Computed values

formula  case  functional  remark  result
an O vacancy with added S near the interface of amorphous HfO2 on amorphous SiO2  0.3 Å into the amorphous HfO2 from interface 1  HSE06  one site in one model; a metastable level; the glass itself may hold the carrier; this method missed its lab check  (+1/0) charge transition level above the VBM of amorphous HfO2 0.87 eV
interstitial O near the interface of amorphous HfO2 on amorphous Al2O3  0.3 Å into the amorphous Al2O3 from interface 2, bonded to 2 Al + 1 Hf at charge 0, bonded to 2 Al + 1 Hf at charge -2  HSE06  one site in one model; a metastable level; includes a wider rearrangement of the stack; the defect moves or rebonds away from this site; not converged with the cell's size; this method missed its lab check  (-1/-2) charge transition level above the VBM of amorphous HfO2 1.40 eV; CTL (-1/-2) depth below the a-HfO2 CBM 4.15 eV; (-1/-2) charge transition level above the VBM of amorphous Al2O3 1.17 eV; CTL (-1/-2) depth below the a-Al2O3 CBM 4.27 eV